- Sc2GeSe4 (C2/m): r²SCAN average volume per atom 24.5 Å³ per atom
- SiN2 (Pa-3), +2.4% uniaxial strain along [001]: GFN1-xTB (tight binding) (remark: doubtful) m_h* (harmonic average over directions) 1.202 m₀
- Zr3SSe2Te3 (P3m1): DFT-LDA computed electronic band gap 0.00 eV
- SnCdPb2Te4 (R3m): AM05 (remark: doubtful: it includes the strain energy of another functional's geometry) formation energy from the elements -0.33 eV per atom